Simulation summary

TaRu3 (Pm-3m) was studied in DFT-r2SCAN, where its K0 equals 300 GPa.

Within DFT-r2SCAN, V₁₃Al₃ (Pm-3m, no. 221) is found to have a maximum local magnetic moment of 1.63 Bohr magnetons, an unsigned degree of spin polarisation at EF of 60 % and a min(E_non-FM) − EFM of -125 meV per magnetic atom.